Calculated properties

ScCl3, sheet by LDA -> EA 4.5 eV
RuNbO<sub>4</sub> (Cmmm, orthorhombic) by PBEsol -> heat of formation -1.9 eV/atom